Calculated properties

With r²SCAN+rVV10, we obtain for a free-standing brookite TiO₂(111) slab with 4 cation layers (orientation given for a 9.2 × 5.4 × 5.1 Å bulk cell, each surface carrying 4 adsorbed H₂O per 74 Å²) (remark: not checked against measurements) a surface stress along the cell's 7.47 Å edge (positive if tensile) of 0.09 N/m, a surface stress perpendicular to the cell's 7.47 Å edge (positive if tensile) of 0.37 N/m and a magnitude of the shear surface stress along the cell's 7.47 Å edge of 0.07 N/m.